DFT results

Task: estimate the DFT (PBEsol) result for cubic WCu3 (Fm-3m, #225) (-3.6% biaxial strain in the (001) plane).
Answer: atomic volume 12 Å³/atom